TiN(100) (clean surface), reaction [C5H4N]* + Ru(EtCp)(dmpd) → dmpd* + [C5H4N]Ru(EtCp)* (Ru(EtCp)(dmpd) = (2,4-dimethylpentadienyl)(ethylcyclopentadienyl)ruthenium) at a full inhibitor layer of pyridine (bound by pyridine → C5H4N* + ½ H2; 4.5 per nm²), less one molecule per cell,, 1.78 nm² periodic slab model
functional: rev-vdW-DF2//r²SCAN+rVV10
remark: not checked against measurements; a structure isn't fully relaxed; from a constrained structure, not a true saddle; its electronic state is in doubt
activation energy from the adsorbed state: 6.92 eV

Si vacancy near the HfO2/Si(001) interface, site coordinated to 4 Si in the Si layer, 1.7 Å below its upper (001) interface with HfO2 (interface 1)
functional: DFT-HSE06
remark: one site in one model; includes a wider rearrangement of the stack; not converged with the cell's size; this method missed its lab check
vertical charge transition level above the Si VBM (charge +2 → +1): 0.34 eV
relaxation energy after the vertical transition from charge +2 to +1: 0.29 eV
mass-weighted distortion ΔQ (+2/+1): 2.8 amu^½ Å

gas-phase dissociative electron attachment e⁻ + Ta(NtBu)(NEt2)3 → Ta(NtBu)(NEt2)2⁻ + NEt2
functional: ωB97M-V//ωB97X-D3(BJ)
remark: not checked against measurements
thermodynamic threshold energy at 0 K: 3.48 eV

gas-phase dissociative electron attachment e⁻ + Htriaz → triaz + H⁻, parent molecule: 1,3-diisopropyltriazene, triaz: the neutral radical of the 1,3-diisopropyltriazenido ligand
functional: PBE0-D3(BJ)//ωB97X-D3(BJ)
remark: not checked against measurements
thermodynamic threshold energy at 0 K: 3.11 eV

a-InGaO (In:Ga = 1:1), O atom (bonded to 2 In and 1 Ga; 3.22 Å from the defect) at an O vacancy (charge 0; the missing O was bonded to 2 In and 1 Ga; nearest metals In at 1.6 Å, In at 1.8 Å, Ga at 2.2 Å, Ga at 3.6 Å and Ga at 3.7 Å)
functional: DFT-r2SCAN
remark: such values missed their lab check; a learned potential made the glass
¹⁷O quadrupole coupling C_Q (eQV_zz/h): 4.86 MHz
EFG tensor asymmetry: 0.55

a-InGaZnO (In:Ga:Zn = 1:3:6), O atom (neighbours Ga at 1.92 Å (which has 4 O), Zn at 2.02 Å (4 O), Zn at 2.02 Å (4 O), Zn at 2.11 Å (4 O); 2.99 Å from the defect) at interstitial H (charge -1; as H on metal; nearest metals Zn at 1.6 Å, Zn at 1.7 Å, Ga at 2.3 Å, Zn at 2.9 Å and Zn at 3.0 Å)
functional: LAK ΔSCF on r²SCAN geometries
remark: not checked against measurements; a learned potential made the glass; usually not the lowest form at this charge; without the cell's charged background, about 0.2 eV higher per unit of positive charge
O 1s core-level binding energy shift relative to the O average in the defect-free film: 0.25 eV

a shorted capacitor of wurtzite ZnO (0001) between Rh(111) electrodes, 8 cation planes thick, fcc Rh strained to fit the film, abrupt single-domain model, planes counted from the interface that the polarization points away from
functional: r²SCAN+rVV10
remark: not checked against measurements
layer-resolved density of states at EF for cation layer 1: 0.036 per eV per cation
layer-resolved density of states at EF for cation layer 2: 0.0030 per eV per cation
layer-resolved density of states at EF for cation layer 3: 0.00065 per eV per cation
layer-resolved density of states at EF for cation layer 4: 0.00026 per eV per cation
layer-resolved density of states at EF for cation layer 5: 0.00035 per eV per cation
layer-resolved density of states at EF for cation layer 6: 0.0019 per eV per cation

reduced-density amorphous InGaZnO4 (ρ = 5.53 g cm⁻³), O atom (neighbours Ga at 2.10 Å (which has 4 O), In at 2.13 Å (5 O), In at 2.13 Å (6 O), In at 2.19 Å (6 O); 3.84 Å from the defect) at interstitial H (charge -1; as H on metal; nearest metals Ga at 1.7 Å, Zn at 1.8 Å, Zn at 2.1 Å, Zn at 3.3 Å and Ga at 3.7 Å)
functional: LAK ΔSCF on r²SCAN geometries
remark: not checked against measurements; a learned potential made the glass; usually not the lowest form at this charge; includes a lasting rearrangement of the glass; without the cell's charged background, about 0.2 eV higher per unit of positive charge
O 1s core-level binding energy shift relative to the O average in the defect-free film: -0.19 eV

clean (0001) facet of Ru, reaction Hf(NMe2)4 → C8H23HfN4* + H* (by C-H scission; Hf(NMe2)4 = tetrakis(dimethylamido)hafnium) at a full inhibitor layer of hexafluoroacetylacetone (enol) (bound by Hhfac → C5HO2F6* + ½ H2; 2.5 per nm²), lateral cell area 1.57 nm², under 10 Pa of gas
functional: transition-state theory on r²SCAN+rVV10
remark: not checked against measurements; the inhibitors move aside, over an unknown barrier; with estimated vibrations
Arrhenius activation energy Ea with the adsorbed state as initial state, T = 250 °C: 0.63 eV
log10 of the pre-exponential factor for the reaction from the adsorbed state in s⁻¹ at 250 °C: 8.6
log10 of the first-order rate constant for reaction of the adsorbed species, in s⁻¹, at 250 °C: 2.5
log10 of the probability of reaction per gas-surface collision at 250 °C: -9.3

hydrogen interstitial defect in a-In-Ga-O, In/Ga = 1/2, number of atoms: 180, sample index: 7
functional: HISS + transition-state theory with r²SCAN prefactors
remark: a learned potential made the glass; the activation energy is too high, to judge by measurements
activation energy for defect diffusion (charge +1, 100–400 °C): 1.38 eV
lg(D0 / cm² s⁻¹), charge state +1, Arrhenius fit over 100–400 °C: -1.8

gas-phase dissociation GeMe3(tBu) → GeMe2(tBu) + CH3
functional: r²SCAN-D4//ωB97X-D3(BJ)
remark: not checked against measurements
0 K bond dissociation energy: 3.15 eV

V_O defect in amorphous In-Ga-Zn oxide, In/Ga/Zn = 2/1/2
functional: HSE06 (relaxed in HSE06)
remark: a learned potential made the glass; not checked against measurements; the RPA puts such levels lower in energy
σ over samples of E(+2/0), each charge state at its most stable site: 0.13 eV

Hf_Mo in Mo(110) (site depth 2.1 Å)
functional: rev-vdW-DF2
Hf height above the topmost atoms of the clean surface: -2.13 angstrom
Hf offset from the lattice site: 0.00 angstrom
distance between Hf and the closest Mo atom: 2.74 angstrom
Bader effective charge of Hf: 1.02 e
Δr_max (host atoms): 0.10 angstrom

amorphous Al2O3 with 7.2 OH per nm², MoOF4 adsorbed on a full inhibitor layer of bis(dimethylamino)dimethylsilane (bound by SiMe2(NMe2)2 + H* → SiC4H12N* + C2H7N; 1.8 per nm²), 1.11 nm² cell, gas at 10 Pa
functional: transition-state theory on rev-vdW-DF2//r²SCAN+rVV10
remark: not checked against measurements; one patch of a glass that a learned potential made; the slab has a lower form; with estimated vibrations
lg θeq for molecular adsorption at 400 °C, with no reactions considered: -5.8

orthorhombic GeSe, C substitutional on Se
functional: DD-RSH-CAM
nearest-neighbour C–Ge distance, charge state 0: 1.82 angstrom
off-centre displacement of the C atom at charge 0: 0.62 angstrom
nearest-neighbour C–Ge distance, charge state -1: 2.00 angstrom
off-centre displacement of the C atom at charge -1: 0.43 angstrom
nearest-neighbour C–Ge distance, charge state -2: 2.00 angstrom
off-centre displacement of the C atom at charge -2: 0.40 angstrom

Si3N4 [No. 176], beta-Si3N4 structure type, [2-1-10] compression test, cell otherwise relaxed
functional: DFT-r2SCAN
remark: the structure may change to another form before the highest stress
compressive Cauchy stress at a compressive strain of 16%: 40.1 GPa
compressive Cauchy stress at a compressive strain of 16.2%: 41.4 GPa
compressive Cauchy stress at a compressive strain of 16.5%: 42.0 GPa
compressive Cauchy stress at a compressive strain of 17%: 42.7 GPa
compressive Cauchy stress at a compressive strain of 17.5%: 43.7 GPa
compressive Cauchy stress at a compressive strain of 18%: 43.9 GPa